With revPBE, we obtain for ordered PbSe0.5Te0.5 [R-3m, no. 166] a formation energy per atom of -0.47 eV/atom.

When AlN (P63mc) at ambient pressure is measured, the electronic permittivity is 4.6 and the refractive index is 2.2. With LDA, we obtain for AlN (under 6 GPa pressure) an ε∞ (isotropic average) of 4.492, a long-wavelength refractive index n∞ averaged over polarisation directions of 2.119 and an extraordinary minus ordinary refractive index of 0.052.

With SCAN, we obtain for rock-salt VC [Fm-3m] an electronic density of states near the Fermi level (within about 0.2 eV) of 0.537 states/eV per atom and an average Fermi velocity of 4.929 10⁵ m/s.

Calculations on Ga2Pt4CuRe [R-3m, no. 166] with PET-OMat-S (machine-learned potential) (remark: without LO-TO splitting) yield a highest optical phonon frequency at Γ of 228 cm^-1.